- pristine (010) facet of Pnma NiSi (smallest lattice constant b), Co atom (bonded to 4 C, and to 2 Si and 2 Ni of the surface) of intact adsorbed CoCp(CO)2, coverage 0.89 per nm²: RPBE ΔSCF on r2SCAN+rVV10 geometries (remark: not checked against measurements; the thin slab distorts; the surface is metastable, as it has a lower form; partly dissociated, with a bond stretched by over 18%; a bond of the surface opens; less sure for a transition metal in a compound) core-level Co 2p3/2 binding-energy shift (relative to Co bonded to 7 C in gaseous CoCp(CO)2, after adding the adsorbate-free surface's work function) -2.96 eV
- TiCl4 adsorbate on a hydroxylated monoclinic ZrO2(001) surface with a bridging OH coverage of 7.5 per nm², coverage 0.93 per nm², intact: r2SCAN+rVV10 (remark: at best metastable, as a reacted form is lower in r2SCAN+rVV10) E_def,surf 1.57 eV, ΔE_def of the adsorbate 2.02 eV, interaction energy (E_int) of the distorted fragments, adsorbate and surface -5.75 eV, adsorption energy contribution from nonlocal vdW correlation -0.55 eV, ΔZPVE upon adsorption 0.03 eV, largest harmonic wavenumber of the adsorbed species 432 1/cm
- one added water molecule (whole or as two hydroxyls) in amorphous Ga-Zn oxide (Ga:Zn = 5:1), at a site beside a void where it rests at charge 0 as two hydroxyls, with O bonded to Ga at 1.90 Å, Ga at 1.93 Å, Zn at 2.18 Å, and O bonded to Ga at 1.89 Å: HSE06 hybrid DFT (remark: a learned potential made the glass; not checked against measurements, and a related check on crystals missed; one site in one model; includes a lasting rearrangement of the glass) E(2 OH) − E(intact molecule) -0.03 eV
- gaseous GaCl2(OMe), name: dichloro(methoxo)gallium: B2GP-PLYP-D3(BJ)//ωB97X-D3(BJ) (remark: not checked against measurements) vertical ionization potential 10.92 eV, IE_ad 10.14 eV, vertical first electron affinity 0.11 eV, AEA 1.47 eV, negative-ion vertical detachment energy 3.05 eV
- gaseous W(N2), name: (dinitrogen)tungsten: B2GP-PLYP-D3(BJ)//ωB97X-D3(BJ) (remark: not checked against measurements; a ground state's spin is unsure) AEA 0.81 eV, negative-ion vertical detachment energy 0.93 eV
- 4H-silicon carbide, N_i-F_C complex, 4H polytype, charge +1, spin 1/2, on the hexagonal site of C, about Cs symmetry, nucleus: F with 1 Si at 1.62 Å, part of the defect, 1.96 Å from the atom with the most spin: r2SCAN on HSE06 geometries (remark: a lower, rearranged state exists) Voronoi atomic spin population ρ 0.086 electrons
- substitutional lanthanum on the hafnium site in an orthorhombic Hf0.5Zr0.5O2 capacitor with TiN(111) top and bottom electrodes, 7.7 Å from the electrode's outer plane at interface 2, in the orthorhombic Hf0.5Zr0.5O2, at a site bonded to 7 O, 6.3×10¹³ per cm²: LAK (remark: one site in one model; far spins add noise; not checked against measurements) ΔEf at the electrode Fermi energy (reference states: dhcp-La, hcp-Hf) 0.42 eV
- a-InGaZnO4 (low density, 4.75 g/cc), In atom (bonded to 5 O; 3.70 Å from the defect) at an O vacancy holding one H (charge -1; as H on metal; the missing O was bonded to 1 In, 1 Ga and 1 Zn; nearest metals In at 1.7 Å, Zn at 1.8 Å, Ga at 2.3 Å, In at 3.7 Å and In at 4.2 Å): r2SCAN meta-GGA (remark: such values missed their lab check, which had only other elements; a learned potential made the glass; metals trap two of the electrons, and in HSE06 such forms are almost never as stable as charge +1; the sign means little, as η is near 1) ¹¹⁵In quadrupole coupling C_Q (eQV_zz/h) -208 MHz, electric-field-gradient (EFG) asymmetry η 0.90
- amorphous InZnO_x (In/Zn = 1/5), Zn atom (bonded to 4 O; to 5 O without the defect; 3.71 Å from the defect) at an O vacancy holding one H (charge +1; as H on metal; the missing O was bonded to 4 Zn; nearest metals Zn at 1.8 Å, Zn at 1.8 Å, Zn at 2.4 Å, Zn at 2.9 Å and Zn at 3.1 Å): HSE06 on r2SCAN geometries (remark: such values missed their lab check; a learned potential made the glass) ⁶⁷Zn quadrupole coupling C_Q (eQV_zz/h) 25.6 MHz
- NbPS in Immm, r2SCAN structure, axes a < b < c: PBEsol + Boltzmann transport with a constant mean free path (remark: the same calculation in r2SCAN missed its lab check; so anisotropic that a polycrystal's value can lie far from the mean) apparent carrier concentration from the magnitude of the mean Hall coefficient at 295 K 0.916 ×10²² cm⁻³, μ_Hall/ℓ (T = 295 K, MFP ℓ in nm) 3.36 cm²/Vs
- amorphous SiO2 film surface with an areal OH density of 4.1/nm², reaction O-H* + MoCl5 → O-MoCl4* + HCl at a full inhibitor layer of ethanol (bound by EtOH + OH* → C2H5O* + H2O; 3.4 per nm²), less one molecule per cell,, 1.45 nm² cell: rev-vdW-DF2//r2SCAN+rVV10 (remark: not checked against measurements; from a constrained structure, not a true saddle; one patch of a glass that a learned potential made; the slab has a lower form) transition-state energy referenced to the reactants at infinite separation -0.25 eV, barrier height measured from the adsorbed state 0.69 eV, shift of the transition-state energy by the inhibitor, inhibited less uninhibited surface, each at its best site 0.06 eV
- gaseous Pt(CO)3⁻, doublet, anion of: tricarbonylplatinum: ωB97X-D3(BJ) zero point energy (ZPE) 0.621 eV, lowest harmonic vibrational frequency 59 1/cm, highest harmonic vibrational frequency 2040 1/cm
- Si on Ru's site in a stack of amorphous HfO2 between Ru(0001) electrodes, in the electrode's outer plane at interface 1, at a site bonded to 1 Hf + 9 Ru, 10.5×10¹³ per cm²: DFT (PBEsol) (remark: one site in one model; only its sign was checked against measurements) electron Schottky barrier shift (positive if the effective work function rises) -0.06 eV
- scission of CH3CNCH3* into CH3NCCH2* and H* on the (011) face of IrSi terminated by Si (axes b < a < c): r2SCAN+rVV10//rev-vdW-DF2 (remark: the same calculation in rev-vdW-DF2 missed its lab check) ETS − EIS, with the adsorbed reactant as initial state 1.10 eV
- surface reaction SiHF2_ads → SiF2_ads + H_ads on single-crystal Mo(321): harmonic transition-state theory on RPBE//rev-vdW-DF2 log10 of the rate constant of the forward reaction in s⁻¹ at 200 °C 12.2, log10 of the rate constant of the forward reaction in s⁻¹ at 300 °C 12.4, log10 of the rate constant of the forward reaction in s⁻¹ at 400 °C 12.6, log₁₀(k_−1/s⁻¹), reverse step, per site with θ = 1 for each reacting adsorbate, T = 300 °C 9.2
- the aqueous cleavage of the Ge-Ge bond of GeH(GeH3)F-GeH3 (a cluster model of germanium) by OH⁻, 3 further explicit waters, etchant at 1 mol/L, associative path: r2SCAN-D4/SMD//B3LYP-D4 (remark: this method missed its lab check; ωB97M-V's barriers for Ge and SiGe are far above those from measured etch rates) ΔG‡(25 °C, largest rise from reactants or any earlier minimum) 69.3 kJ mol⁻¹, decadic logarithm of the Eyring–Polanyi rate per bond in s⁻¹ at 25 °C with etchant at 1 mol dm⁻³ 0.6
- gaseous TaOI2, name: diiodooxotantalum: r2SCAN-D4//ωB97X-D3(BJ) (remark: not checked against measurements) vertical ionization potential 8.52 eV, IE_ad 8.15 eV
- SiHCl2 adsorbed on Si-terminated C54-TiSi2(111) precovered with 3.7 N(CH3)2 per nm², 1.36 nm² cell: rev-vdW-DF2 (remark: the layer rearranges into a higher form than its reference, and a lower one may exist) nearest-neighbour Si_ads–Ti_surf distance 2.61 Å, shortest bond from adsorbate Si to surface Si 2.84 Å, longest Cl-Si bond length in the adsorbate 2.17 Å, Si–H bond length in the adsorbate 1.50 Å
- V_O near the SiO2/4H-SiC interface, polar (0001) and (000-1) faces, 3.4 Å into the amorphous SiO2 from interface 1, the Si face, (0001), of 4H-SiC against SiO2, at a site bonded to 2 Si, Fermi level at the VBM of 4H-SiC, against O2 molecules: r2SCAN meta-GGA (remark: one site in one model; not checked against measurements) E_form(q = +2) 5.09 eV, E_form(q = +1) 5.80 eV, E_form(q = 0) 6.03 eV
- Si(100)-(2×1), with one H on each dimer atom, reaction Hacac → C5H8O2* (in which the surface's Si-Si bond parts; Hacac = acetylacetone (enol)), 1.18 nm² cell: r2SCAN+rVV10 (remark: not checked against measurements) E(adsorbed products) − E(separated reactants) -0.69 eV
- gas-phase reaction BH2(OEt) → BH + EtOH: transition-state theory on r2SCAN-D4//PBE0-D3(BJ) (remark: not checked against measurements; the saddle lies below the separated products; the program warned about an electronic state) log10 of the high-pressure-limit unimolecular rate constant k∞ in s⁻¹ at 200 °C -40.1, log10 of the high-pressure-limit unimolecular rate constant k∞ in s⁻¹ at 300 °C -30.0, log10 of the high-pressure-limit unimolecular rate constant k∞ in s⁻¹ at 400 °C -23.0
- zincblende indium(III) phosphide in F-43m, C_P, charge -1, atom: In with 1 C at 2.23 Å and 3 P at 2.61 Å, 2.2 Å from the defect: HSE06 ΔSCF on r2SCAN geometries (remark: such values missed their lab check, which had only other elements; one k-point can split like atoms by about 0.3 eV) In 3d XPS chemical shift relative to the defect-free host -0.49 eV
- near-interface Ga dangling bond backed by three N, Al2SiO5 on GaN(0001), 0.9 Å into the GaN from interface 1, the Ga face, (0001), of GaN against Al2SiO5, total charge 0, reaction: Ga• + HF → Ga-F + H: LC-ωPBE (remark: one path at one site in one model; not checked against measurements) energy change from the isolated neutral dangling bond and gaseous HF to the initial state 1.17 eV, energy at the top of the minimum-energy path relative to the unreacted neutral dangling bond and isolated HF 1.30 eV, energy of the final state with respect to the neutral dangling bond plus free HF 0.70 eV, reaction energy ΔEr with non-interacting reactants and non-interacting products 0.39 eV
- anatase TiO2 with 1 Zn for Ti and 2 Ta for Ti in 8 formula units, lowest arrangement found, stress-free, space group Cm: DFT (PBEsol) (remark: not checked against measurements) lowest non-acoustic phonon frequency at the gamma point (24-atom cell, LO-TO splitting omitted) 48 1/cm, ω_max(Γ) (optical modes, 24-atom cell, no LO-TO splitting) 881 1/cm